First-principles data

DFT (PBEsol) gives Y$_2$S$_2$Te (Immm, No. 71) (remark: doubtful: it relaxed to a cell whose proportions differ from the given one's by over 8%) a shear modulus (Hill average) of 23.30 GPa, a Young's modulus (Hill average) of 60.44 GPa, a Poisson's ratio (Hill average) of 0.297, a longitudinal speed of sound in a polycrystal of 4.376 km/s, a transverse speed of sound in a polycrystal of 2.352 km/s and an elastic Debye temperature of 254.1 K. HISS predicts that a (100) slab of Cd$_5$S$_2$Te$_3$ (Imm2, No. 44) (8.8 Å film) has a calculated smallest direct gap of 2.682 eV.